Simulation summary

RuAl (space group Pm-3m, cubic), vacancy-assisted Hf migration, starting from Hf_Ru + V_Ru, lowest-energy pair with Hf moved to the Al site
functional: DFT (r2SCAN)
remark: not checked against measurements; the host rearranges differently round the pair and the lone vacancy
solute-vacancy binding energy (positive if they attract): 0.52 eV

RuTi (space group Pm-3m, cubic), vacancy-assisted Ga migration, substitutional on the Ru site, paired with V_Ru
functional: RPBE on r2SCAN geometries
remark: not checked against measurements
solute-vacancy binding energy (positive if they attract): 0.04 eV

HfB2 (space group P6/mmm, hexagonal), vacancy-assisted La migration, substitutional on the Hf site, paired with V_Hf
functional: PBEsol on r2SCAN geometries
remark: not checked against measurements; may not be converged with the cell's size
solute-vacancy binding energy (positive if they attract): -0.06 eV

NiAl (space group Pm-3m), Be migration by the vacancy mechanism, on Al's site, paired with a vacancy of Al
functional: DFT (r2SCAN)
remark: not checked against measurements; in the lowest pair an atom of Ni has filled the Al vacancy and left its own site empty
solute-vacancy binding energy (positive if they attract): 0.01 eV

MoC (space group P-6m2, hexagonal), vacancy-assisted Ge migration, substitutional on the C site, paired with V_C
functional: optB86b-vdW on r2SCAN geometries
remark: not checked against measurements
solute-vacancy binding energy (positive if they attract): 0.21 eV

Ni2Al3 (space group P-3m1, trigonal), vacancy-assisted Fe migration, substitutional on the Ni site, paired with V_Ni
functional: optB86b-vdW on r2SCAN geometries
remark: not checked against measurements
solute-vacancy binding energy (positive if they attract): 0.11 eV

Nb2N (space group P-31m, trigonal), vacancy-assisted Sb migration, substitutional on the Nb site, paired with V_Nb
functional: DFT (r2SCAN)
remark: not checked against measurements; the host rearranges differently round the pair and the lone vacancy
solute-vacancy binding energy (positive if they attract): 1.49 eV

TiSi2 (space group Cmcm), Re migration by the vacancy mechanism, on Ti's site, paired with a vacancy of Ti, axes a < c < b
functional: PBEsol on r2SCAN geometries
remark: not checked against measurements
solute-vacancy binding energy (positive if they attract): 0.38 eV